DFT-PBEsol gives Si₃Ge₃N₈ (space group R3) (+4.5% uniaxial strain along [0001], other dimensions held) (remark: doubtful) a hole mass (harmonic mean over directions) of 1.341 m_e.
r2SCAN+D3(BJ) gives Cs₂SnBrClI₄ (space group I4mm) (remark: doubtful) a hole mass (harmonic mean over directions) of 0.778 m_e.
DFT-PBE predicts that the magnesium cadmium zinc oxide Mg₆CdZnO₈ (space group P4/mmm) (+2% uniaxial strain along [001], other dimensions held) has a hole mass (harmonic mean over directions) of 0.646 m_e.
DFT-PBEsol gives Si₅Ge₃ (space group P4̄3m) (at 2 GPa) a hole mass (harmonic mean over directions) of 0.178 m_e.
DFT-PBEsol gives SnGe₃O₇ (space group C2) a hole mass (harmonic mean over directions) of 1.875 m_e.
DFT-PBEsol gives Y3ScIn4Ga4N12 (space group P3m1) a hole mass (harmonic mean over directions) of 0.696 m_e, a shear modulus (Hill average) of 64.46 GPa, a Young's modulus (Hill average) of 173.2 GPa, an elastic constant C11 of 300.8 GPa and an elastic constant C12 of 157.3 GPa.
DFT-PBEsol gives defect chalcopyrite ZnGa2Se4 (space group I-4) (-1% biaxial strain in the (001) plane) a hole mass (harmonic mean over directions) of 0.257 m_e, an energy relative to the unstrained cell of 1.070 meV/atom and a mean in-plane stress, positive in tension of -0.648 GPa.
AM05 predicts that LuYSc2O6 (space group P4/mmm) (remark: doubtful) has a hole mass (harmonic mean over directions) of 0.640 m_e.
DFT (LDA) gives Ge3SiO8 (space group C2/m) (+2.25% uniaxial strain along [100]) a hole mass (harmonic mean over directions) of 1.390 m_e.
LDA (VWN) gives h-BN (space group P63/mmc) (remark: doubtful) a hole mass (harmonic mean over directions) of 0.909 m_e.
SCAN gives the strontium calcium hafnium oxide SrCaHf₂O₆ (space group Fm3̄m) (remark: doubtful) a hole mass (harmonic mean over directions) of 1.252 m_e.
DFT-PBE gives the barium lead tungsten oxide BaPbW₂O₈ (space group I4̄) a hole mass (harmonic mean over directions) of 2.739 m_e.
DFT-PBE predicts that the calcium strontium tin oxide CaSrSn₂O₆ (space group P4/mmm) (remark: doubtful) has a hole mass (harmonic mean over directions) of 1.042 m_e.
DFT (LDA) gives W₄S₃Se₅ (space group P3m1) a hole mass (harmonic mean over directions) of 0.842 m_e.
GLLB-SC gives ZnMgSeTe (space group P3m1) a hole mass (harmonic mean over directions) of 0.451 m_e.
RPBE predicts that the rubidium lithium sulfide RbLiS (space group P4/nmm) (remark: doubtful) has a hole mass (harmonic mean over directions) of 1.221 m_e.
GFN1-xTB (tight binding) gives W3MoS8 (space group Pmm2) (-0.5% biaxial strain in the (010) plane) a hole mass (harmonic mean over directions) of 0.767 m_e, an energy relative to the unstrained cell of 0.601 meV/atom and a mean in-plane stress, positive in tension of -1.143 GPa.
DFT-PBE predicts that alpha-trisilicon tetranitride (+2.4% biaxial strain in the (11-20) plane) (remark: doubtful) has a hole mass (harmonic mean over directions) of 1.473 m_e and an energy relative to the unstrained cell of 16.78 meV/atom.
DFT (LDA) gives In₄Si₃O₁₂ (space group I4̄3d) (remark: doubtful) a hole mass (harmonic mean over directions) of 5.651 m_e.
DFT-PBE predicts that In2MoO6 (space group P42/mnm) has a hole mass (harmonic mean over directions) of 2.078 m_e, a shear modulus (Hill average) of 66.53 GPa, a Young's modulus (Hill average) of 175.5 GPa, an elastic constant C11 of 199.2 GPa and an elastic constant C12 of 142.5 GPa.
DFT-PBE gives the lead titanium tin oxide Pb₂TiSnO₆ (space group P4mm) (+3.6% biaxial strain in the (110) plane, other dimensions held) a hole mass (harmonic mean over directions) of 0.716 m_e.
DFT-PBE gives ScBiAl2O6 (space group R3) (+1.6% uniaxial strain along [1-100], other dimensions held) (remark: doubtful) a hole mass (harmonic mean over directions) of 1.624 m_e.
DFT-PBEsol gives the scandium indium aluminum nitride Sc₃In₃AlN₇ (space group Cm) (+1% biaxial strain in the (001) plane) a hole mass (harmonic mean over directions) of 0.743 m_e, an energy relative to the unstrained cell of 2.803 meV/atom and a mean in-plane stress, positive in tension of 4.168 GPa.
revTPSS gives zirconium titanate (space group Pmmn) (remark: doubtful) a hole mass (harmonic mean over directions) of 1.130 m_e.